* trigonal B6P3AsSb2 (P3m1): DFT (LDA) theoretical E_g^dir 1.270 eV
* KNaSrCaI6 (R3), +2% uniaxial strain along [11-20]: DFT-HSE06 theoretical E_g^dir 5.144 eV
* monoclinic C2H4Sb4 (Cc): HSE06+D3 theoretical E_g^dir 1.829 eV
* monoclinic Mo3WO12 (Cm), +3% (001) biaxial strain: DFT-HSE06 theoretical E_g^dir 3.443 eV
* monoclinic calcium peroxide (C2/c): B3PW91 theoretical E_g^dir 5.612 eV
* monoclinic C8H18N2O4 (C2/m): r²SCAN+D3(BJ) theoretical E_g^dir 5.592 eV
* hexagonal LaFCl2 (P63/mmc), +0.8% (0001) biaxial strain: HSE06+D3 (remark: doubtful: two programs disagree under rev-vdW-DF2) theoretical E_g^dir 6.017 eV
* monoclinic Mg2Zn4Se4TeS (Cm): M06-SX theoretical E_g^dir 2.722 eV, m_h* (harmonic average over directions) 0.373 m0
* Cd3MgS2Se2 (Cmmm), +1% uniaxial strain along [010]: SOGGA11 theoretical E_g^dir 0.259 eV
* orthorhombic Zn2CdSnO4 (Imm2): DFT-HSE06 theoretical E_g^dir 2.032 eV, m_h* (harmonic average over directions) 0.397 m0
* orthorhombic OsIn2 (Fddd): DFT (LDA) (remark: doubtful: the gap is so narrow that the bands may be crossed or inverted) theoretical E_g^dir 0.653 eV
* Si6H16O4P2 (P-1): DD-RSH-CAM theoretical E_g^dir 6.153 eV
* orthorhombic Ta2MoO8 (Cmm2): DFT-r2SCAN theoretical E_g^dir 1.889 eV
* triclinic HgGaCl4 (P-1): B3PW91 theoretical E_g^dir 4.451 eV
* trigonal ScInPbBr6 (P312): DSH theoretical E_g^dir 4.351 eV
* trigonal In7GaSe4S4 (P3m1), +1.5% [0001] uniaxial strain: CAM-B3LYP theoretical E_g^dir 3.891 eV
* monoclinic sulfur (C2/c), +0.75% (100) biaxial strain: rev-vdW-DF2 theoretical E_g^dir 1.991 eV
* rhombohedral Li2Lu2Pd2PbSi (R3m): SCAN0 theoretical E_g^dir 1.795 eV
* tetragonal Ca2PH (P4/nmm): PBE0 theoretical E_g^dir 2.995 eV
* Cs4Au2PBi (Amm2): HSEsol theoretical E_g^dir 1.621 eV
* triclinic C10H12O8 (P-1), pressurized to 4 GPa: r²SCAN50 theoretical E_g^dir 7.760 eV
* monoclinic IrAuS4 (P2/m), (001) in-plane biaxial strain of +2.25%, no out-of-plane cell relaxation: ωB97X theoretical E_g^dir 6.070 eV
* orthorhombic LiCuZnHfS4 (P222), +2% strain along [010], no Poisson relaxation: r²SCAN0 theoretical E_g^dir 3.607 eV
* monoclinic FePSe (P21/c), -0.75% [001] uniaxial strain: B1WC theoretical E_g^dir 1.641 eV